First-principles data

Crystal & Space group & System & Theory & Remark & Result \\
\hline
a free-standing (100) film of 4 cation layers cut from tetragonal (P42/nmc) HfO2 & - & indexed on a 3.6 × 3.6 × 5.2 Å cell, bare & PBEsol on r2SCAN+rVV10 geometries & not checked against measurements; the film left that phase as it relaxed, and what it became depends on the search & slab energy in excess of the bulk crystal divided by the total area of both surfaces 1.153 J/m²; E − E(bulk monoclinic P21/c) 796.6 meV per cation; abs(E$_{vac}$(top face) − E$_{vac}$(bottom face)) 0.00 eV \\
rutile-structured TiO$_2$ with 2 aluminum substituted for titanium and 1 missing oxygen atom per 8 formula units & - & (001) epilayer, +2% biaxial strain, most stable atomic arrangement identified, sp. gr. Cm, ideal rutile crystal axes chosen so that a ≤ b & r2SCAN+rVV10 & not checked against measurements; undoped rutile TiO2 comes out much too soft; includes local shifts around the defects & average polar displacement of Ti along a 0.051 Å; avg. Ti polar shift ∥ b 0.051 Å; mean Ti polar displacement ⟨u$_c$⟩ 0.039 Å; ionic polarisation using formal charges 14.8 μC/cm2 \\
ZnO & - & substitutional nitrogen on the oxygen site paired with a vacancy on the zinc sublattice, charge 0, spin 1/2, about C1 symmetry, nucleus: Zn with 4 O at 1.93 to 2.07 Å, 2.9 Å from the atom with the most spin & DD-PBE0 on HSE06 geometries & this charge is never the stable one & ⁶⁷Zn quadrupolar coupling constant C$_Q$ 24.3 MHz; N↑ − N↓ in the atom's Voronoi cell 0.003 electrons \\
bixbyite In2O3 & Ia-3 & S on O's site, charge +1, spin 1/2, about C1 symmetry, nucleus: In with 6 O at 2.11 to 2.33 Å, 4.58 Å from the atom with the most spin & DD-PBE0 on HSE06 geometries & this charge is never the stable one; the isotropic part lacks core polarization & ¹¹⁵In isotropic hyperfine constant -97.6 MHz; anisotropic ¹¹⁵In hyperfine interaction constant b (A∥ = a + 2b) 5.81 MHz \\
Ta (single atom) / free-standing pristine 1L GaS & - & at its adsorption site & r2SCAN+rVV10 & - & q$_{Bader}$(Ta) 1.49 e; Hirshfeld spin population of Ta, N↑ − N↓ 0.64 Bohr magnetons; N↑ − N↓ 1 Bohr magnetons; shortest Ta–S interatomic distance 2.35 Å; shortest Ta–Ga interatomic distance 2.45 Å \\
vacancy of Se beside a vacancy of Se across the layer in free-standing monolayer 2H-WSe2 & - & - & rev-vdW-DF2 & - & stable charge state at midgap Fermi level 0.00 e \\
YNi$_2$Ge$_2$ & I4/mmm, #139 & r2SCAN-optimized geometry & r2SCAN + Boltzmann transport with a constant mean free path & this method missed its lab check; the bands' parts of the mean Hall coefficient nearly cancel, so unequal scattering could change even its sign & Hall carrier density at 295 K from the absolute value of the average Hall coefficient 22.5 ×10²² cm⁻³; Hall mobility μ$_H$ at 295 K per nanometer of mean free path 0.248 cm²/Vs \\
amorphous Ga-Zn oxide (Ga:Zn = 2:1) & - & Ga atom (bonded to 5 O at 1.86 to 2.01 Å), defect-free, quenched sample 1 & r2SCAN & such values missed their lab check; a learned potential made the glass; the sign means little, as η is near 1 & NQCC C_Q for Ga-71 -14.0 MHz; asymmetry parameter of the nuclear quadrupole interaction 0.91 \\